HfSe2, sheet by WC → reciprocal of the direction-averaged inverse hole effective mass 0.164 mₑ